Calculated properties

We ran r2SCAN on rhombohedral Ba2ScTiS6 (R-3m, #166) and found that its intensity reflection coefficient at 450 nm is 22 %, its intensity reflection coefficient at 550 nm is 24 %, its intensity reflection coefficient at 633 nm is 30 % and its intensity reflection coefficient at 650 nm is 30 %.
When monoclinic V4W4Mo5 (C2/m, #12) is calculated with r2SCAN, the intensity reflection coefficient at 450 nm is 56 %, the intensity reflection coefficient at 550 nm is 57 %, the intensity reflection coefficient at 633 nm is 60 % and the intensity reflection coefficient at 650 nm is 60 %.
When tetragonal MgSc4S5 (I4/m, #87) is calculated with r2SCAN, the intensity reflection coefficient at 450 nm is 3 %, the intensity reflection coefficient at 550 nm is 54 %, the intensity reflection coefficient at 633 nm is 71 % and the intensity reflection coefficient at 650 nm is 73 %.
We ran r2SCAN+rVV10 on Y2BiSe (R-3m) and found that its intensity reflection coefficient at 450 nm is 38 %, its intensity reflection coefficient at 550 nm is 30 %, its intensity reflection coefficient at 633 nm is 29 % and its intensity reflection coefficient at 650 nm is 30 %.